Simulation summary

La on Hf's site next to Ta on Hf's site in HfO2 in Pca21 (charge +1, spin 1/2, about C1 symmetry, nucleus: Hf with 7 O at 2.03 to 2.28 Å, 4.0 Å from the atom with the most spin) was studied in r2SCAN on HSE06 geometries (remark: a lower, rearranged state exists; the electron may be partly the host's own), where its Voronoi spin population of the atom equals 0.006 electrons.
Within r2SCAN+rVV10, the band of the bend of OH bonded to Si (2 modes per cell) at the reacting site after the step O-MoCl4* + SiH4 → O-MoHCl3* + SiH3Cl (earlier: MoCl5 binds at O-H and loses Cl as HCl) on Q³ α-cristobalite SiO2(101) surface (4.9 SiOH nm⁻²) (1.6 nm² per periodic cell) (remark: not checked against measurements; noisy force constants; the product may have lower forms) is found to have an infrared band strength per cell for out-of-plane polarisation of 58 km/mol.